{"compound": "cubic FeRuScTa", "space_group": "F-43m", "system": "Nb_Ta, 1 in 8", "method": "DFT-PBEsol", "substitutional energy [eV]": 0.26}
{"compound": "D022 InPd3", "system": "Ga_In, 1 in 8", "method": "DFT-PBEsol", "substitutional energy [eV]": 0.00}
{"compound": "tetragonal Br4Cs2I2Pd", "space_group": "I4/mmm", "system": "S_Br, 1 in 16", "method": "r2SCAN+rVV10", "substitutional energy [eV]": 2.02}
{"compound": "tetragonal AlGeSc", "space_group": "I4/mmm", "system": "Zn_Ge, 1 in 10", "method": "PET-OMat-S (machine-learned potential)", "substitutional energy [eV]": 0.61}
{"compound": "hexagonal Co6MgP4", "space_group": "P-6m2", "system": "Sb_P (9-fold site), 1 in 12", "method": "DFT-PBEsol", "substitutional energy [eV]": 3.29}
{"compound": "orthorhombic SiW2", "space_group": "Fddd", "system": "Ga_Si, 1 in 12", "method": "PET-MAD-S 1.6 (machine-learned potential)", "substitutional energy [eV]": 1.29}
{"compound": "orthorhombic Ag2CdS2Se2Sn", "space_group": "Fmm2", "system": "As_S, 1 in 8", "method": "DFT-r2SCAN", "substitutional energy [eV]": 1.52}
{"compound": "G-phase Al12Mn", "system": "Fe_Mn, 1 in 4", "method": "DFT-r2SCAN", "substitutional energy [eV]": 0.18}